Computed values

## HfScCo4Si4 (space group Cmmm)
DFT (PBEsol) results
mean separation ⟨d⟩ between hafnium and its 16 closest neighbors: 2.942 angstrom